When an O atom (bonded to 2 Ga and 1 Zn; 2.77 Å from the defect) at an O vacancy holding two H (charge 0; as two H on metals; the missing O was bonded to 1 In and 2 Ga; nearest metals Ga at 2.1 Å, Ga at 2.4 Å, In at 2.5 Å, Ga at 2.9 Å and Ga at 3.3 Å) in amorphous In-Ga-Zn oxide (In:Ga:Zn = 1:4:1) is calculated with r²SCAN (remark: such values missed their lab check; a learned potential made the glass; the sign means little, as η is near 1), the nuclear quadrupole coupling constant C_Q of ¹⁷O is 5.04 MHz and the asymmetry parameter η of the electric field gradient tensor is 0.94.